Calculations on a neutral Si vacancy (next to 2 Si, 2 Ti and 2 V) in TiTa2VSi8 [C2, no. 5] (36-atom simulation cell) with r2SCAN meta-GGA yield a mean outward shift of the defect site's first shell of neighbours of -0.044 Å and a largest shift of a host atom of 0.336 Å.
With DFT (PBEsol), we obtain for substitutional Sc on the Ca site in CaAg2In2 [Fmmm, no. 69] (substitution level 1/6) a density of states within about 0.4 eV of the Fermi level of 0.443 states/eV per atom.
With HSE06 hybrid DFT, we obtain for the (010) surface of Pt6Cu5Al [Cmmm] (11.7 Å film) (remark: doubtful: it includes the strain energy of another functional's geometry) a surface energy of 1.77 J/m2.
With vdW-DF2, we obtain for Mn2MoWPt2Ni2 [Fmmm, no. 69] (remark: doubtful) a density of states within about 0.4 eV of the Fermi level of 0.880 states/eV per atom, a spin polarisation near the Fermi level of -15.38 % and a largest spin moment on one atom of 1.554 μB.
Calculations on Au3Ag4Sn2 [C2/m, no. 12] with DFT (PBEsol) yield a bulk modulus of 115 GPa.
With HSE06 hybrid DFT, we obtain for substitutional Rb on the Cs site in CsCaAt3 [P6_3/mmc, no. 194] (substitution level 1/6) a theoretical widest gap near the Fermi level of 3.534 eV and a theoretical gap between filled and empty levels of 3.534 eV.
Calculations on substitutional Ag on the K site in KCuS [P6_3/mmc, no. 194] (substitution level 1/8) with PBEsol+D3(BJ) (remark: doubtful: it includes the strain energy of another functional's geometry) yield a substitution energy of 2.69 eV.
With r2SCAN meta-GGA, we obtain for substitutional Ge on the Mn site (4-fold site) in LaMn7O12 [Im-3, no. 204] (substitution level 1/14) a lattice constant a of 7.482 Å, a mean distance from the doped site to its 4 nearest neighbours of 1.838 Å and a change in volume per atom of 0.988 %.
Calculations on the (010) surface of NbVO5 [P2_1/m, no. 11] (5.5 Å thick) with N12 yield an electron affinity of 4.97 eV.
Calculations on In7P2As2Sb3 [R3m, no. 160] with HISS yield a theoretical widest gap near the Fermi level of 0.225 eV and a theoretical gap between filled and empty levels of 0.225 eV.
Calculations on substitutional In on the Zn site (site 4 of 4) in Hg2Zn4STe5 [P1, no. 1] (substitution level 1/12) with HSE06 hybrid DFT yield a theoretical widest gap near the Fermi level of 0.826 eV and a theoretical gap between filled and empty levels of 0.000 eV.
Calculations on a 2D form of ScHfTe4 [P2/m, no. 10] (1-layer-thick film) with rVV10 yield a work function of 5.63 eV.